Computed values

Hf₃Se₂ (No. 139) by optB88-vdW => DOS within ~0.4 eV of EF 0.384 states/eV per atom
SiGe (No. 4), uniaxially strained by -1% along [100] by DD-r2SCANH => theoretical Eg (direct) 1.356 eV
GeBi2Te4 (R-3m) by r2SCAN+rVV10 => lattice parameter along the a axis 4.333 Å, lattice constant c 41.97 Å, mass density 7.306 g/cm3, mean nearest-neighbor separation 3.026 Å, distance from tellurium to the closest atom in its first coordination shell 2.997 Å, longest Te–X distance (X = first-shell neighbor) 3.260 Å; vs experimental value: a = 4.323 Å (trigonal), density = 7.54 g/cm³ (hexagonal)
ReNi₈ (No. 139) by DFT-LDA => DOS within ~0.2 eV of EF 1.158 states/eV per atom
stannite Cu₂CdSnS₄ by r²SCAN => bulk modulus B 72 GPa
La2CuGaAl6 (P4mm) by WC => heat of formation -0.5 eV/atom
In₂Ga₂AsP₂Sb (No. 3), +2% (100) biaxial strain, out-of-plane dimension fixed by MACE-MPA-0 (machine-learned potential) => lowest q = 0 optical phonon frequency ν_opt (minus sign if imaginary) 58.55 cm⁻¹
AlB₂P₃ (No. 156) by HSE => theoretical energy band gap 0.9 eV
KCdCl₂Br (No. 123) by HSE => atomic volume 30 Å³/atom
TaTi₂Mo₅ (No. 139) by GGA-PBEsol => DOS within ~0.2 eV of EF 1.041 states/eV per atom, GH 57.61 GPa, Hill Young's modulus EH 159.3 GPa, stiffness matrix element C11 348.2 GPa, stiffness matrix element C12 160.2 GPa, stiffness matrix element C13 166.8 GPa
TiCoAl (No. 107) by r2SCAN+rVV10 => heat of formation -0.4 eV/atom
Ag₂CdGeCl₆ (No. 146) by HSE => theoretical energy band gap 3.6 eV